Simulation summary

According to harmonic transition-state theory on RPBE//rev-vdW-DF2, the dissociation of adsorbed SiH<sub>4</sub> into adsorbed SiH<sub>3</sub> and H on the Si-terminated C54-TiSi<sub>2</sub>(111) surface precovered with 3.7 N(CH<sub>3</sub>)<sub>2</sub>/nm² (surface cell area 1.36 nm²) (remark: an adsorbed state may be short-lived; it may split as it lands; the barrier may be far too high, as the top wasn't joined to the reactant; no saddle, as the path falls straight to the products; the reactant is unbound in this method, so this means little) has a base-10 logarithm of the forward reaction rate constant in s⁻¹ at 200 °C of -1.5, a base-10 logarithm of the forward reaction rate constant in s⁻¹ at 300 °C of 0.5 and a base-10 logarithm of the forward reaction rate constant in s⁻¹ at 400 °C of 1.9.

At the harmonic transition-state theory on optB88-vdW//rev-vdW-DF2 level, Al(CH<sub>2</sub>CHCH<sub>2</sub>)(C<sub>2</sub>H<sub>5</sub>)<sub>2</sub>(ads) → Al(CH<sub>2</sub>CHCH<sub>2</sub>)(C<sub>2</sub>H<sub>5</sub>)(ads) + C<sub>2</sub>H<sub>5</sub>(ads) on mixed-terminated (Al/Rh) RhAl(110) (remark: the same calculation in rev-vdW-DF2 missed its lab check on barriers) shows a base-10 logarithm of the forward reaction rate constant in s⁻¹ at 200 °C of 12.5, a base-10 logarithm of the forward reaction rate constant in s⁻¹ at 300 °C of 12.7, a base-10 logarithm of the forward reaction rate constant in s⁻¹ at 400 °C of 12.8 and a log10 of the reactive sticking probability at 300 °C of 0.0.

According to harmonic transition-state theory on optB88-vdW//rev-vdW-DF2, surface decomposition of CH<sub>2</sub>NH* to CHNH* + H* on the Si termination of NiSi<sub>2</sub>(111) (remark: the same calculation in rev-vdW-DF2 missed its lab check on barriers) has a base-10 logarithm of the forward reaction rate constant in s⁻¹ at 200 °C of 4.0, a base-10 logarithm of the forward reaction rate constant in s⁻¹ at 300 °C of 5.6, a base-10 logarithm of the forward reaction rate constant in s⁻¹ at 400 °C of 6.6, a log10 of the site-normalized backward rate constant in s⁻¹ at unit coverages, 300 °C of 8.7 and a log10 of the reactive sticking probability at 300 °C of -0.2.

According to harmonic transition-state theory on rev-vdW-DF2, Al(CH<sub>3</sub>) + H → Al + CH<sub>4</sub> (all species adsorbed on Cu(111)) (remark: this method missed its lab check on barriers) has a log10 of the forward reaction rate per site in s⁻¹ at unit coverages and 200 °C of -6.0, a log10 of the forward reaction rate per site in s⁻¹ at unit coverages and 300 °C of -2.7, a log10 of the forward reaction rate per site in s⁻¹ at unit coverages and 400 °C of -0.4 and a log10 of the site-normalized backward rate constant in s⁻¹ at unit coverages, 300 °C of -0.1.